Simulation summary

At the RPBE on r2SCAN+rVV10 geometries level, tetragonal (P4mm) BaTiO3(001) sandwiched between short-circuited Pt(001) electrodes (17 cation planes thick, ending in BaO, fcc Pt strained to fit the film, abrupt single-domain model, with La in place of all the outermost cations at its top interface, polarized away from the top interface, reached by spontaneous reversal from the opposite polarity) (remark: not checked against measurements) shows an out-of-plane internal field E_int in the film (positive if parallel to the polarization) of 0.3 MV/cm. At the RPBE on r2SCAN+rVV10 geometries level, a ferroelectric o-phase (Pca21) Hf0.5Zr0.5O2 (001) layer between two grounded Ti-terminated TiN (111) contacts (cation-ordered monodomain film of 8 cation layers, rocksalt TiN electrodes strained to the film lattice, sharp interfaces, P relative to cubic fluorite) (remark: not checked against measurements; the film became distorted at an interface) shows an out-of-plane internal field E_int in the film (positive if parallel to the polarization) of -2.9 MV/cm.